r2SCAN meta-GGA predicts that a dilute Si dopant in Tm-Mn compound TmMn12 (space group I-4m2) (remark: it replaces Mn; with a chemical potential of 0.0 eV for the replaced atom) has an impurity solution energy relative to its pure element of -0.84 eV.

r2SCAN meta-GGA gives the (110) surface of NiIrO4 (space group I41md) (ending in 2 O over NiIr) a work function Φ of 6.54 eV.

r2SCAN meta-GGA predicts that the (0001) surface plane of Sm-Au-Al compound SmAu3Al7 (space group R-3c) (a half-occupied layer of Sm termination above 3 Al) has a tensile surface stress τ averaged over in-plane directions of 1.2 N/m.

r2SCAN meta-GGA predicts that the (110) surface plane of YGaF6 (yttrium gallium fluoride) (space group Fm-3m) (2 F termination above YGaF2, from the bulk band edges) has a VBM depth below vacuum of 10.68 eV.

r2SCAN meta-GGA predicts that a random substitutional alloy of ZnSi(As1−xPx)2 (x = 0.75) (space group I-42d) has a formation energy from the elements of -0.37 eV/atom.

r2SCAN+rVV10 with HSE06 band edges predicts that a substitutional Li impurity at the Ca site in SrCa2Te3 (strontium calcium telluride) (space group Immm) (defect formation energy minimized over growth conditions) (remark: further charges may be stable) has a ΔE_f(q = +1) with the Fermi energy at the VBM of 1.72 eV, a ΔE_f(q = 0) with the Fermi energy at the VBM of 1.04 eV and a ΔE_f(q = -1) with the Fermi energy at the VBM of 1.24 eV.

HSE06 hybrid DFT gives the (101) surface plane of YOF (yttrium oxide fluoride) (space group Pnma) (F termination above F, from the bulk band edges) a CBM depth below vacuum of 0.68 eV.

r2SCAN+rVV10 gives MnTaS4 (space group P2/m) a magnetic moment per atom of 0.64 μB/atom.

HSE06 hybrid DFT predicts that the (101) surface of CuFeS2 (space group I-42d) (ending in half a plane of S over Fe, S and Cu, from the bulk band edges) has a CBM depth below vacuum of 5.21 eV.

r2SCAN on a learned potential's paths gives V_{Fe} migration in tetragonal iron hemiboride (space group I4/mcm) (path: the easiest) a barrier height for migration of 1.25 eV.

r2SCAN+rVV10 with HSE06 band edges predicts that a substitutional N impurity at the O site in Au2O7Se2 (space group Pba2) (on the 4c site with fractional coordinates (0.12, 0.62, 0.36)) has a zero-phonon line (ZPL) for hole capture at q = -1 of 1.98 eV, a relaxation energy for hole capture in charge state -1 of 0.47 eV, an average phonon energy ⟨ħω⟩ for hole trapping at a defect of charge -1 of 61 meV, a Huang–Rhys factor S (lower bound, hole capture, q = -1) of 7.8, a classical nonradiative hole-trapping barrier (defect charge -1 before capture) of 1.20 eV and an emission maximum assuming radiative hole capture by a center of charge -1 of 1.51 eV.

HSE06 hybrid DFT gives the (010) surface of La2Zn2O5 (space group Pnma) (ending in half a plane of O over La, from the bulk band edges) a CBM depth below vacuum of 1.82 eV.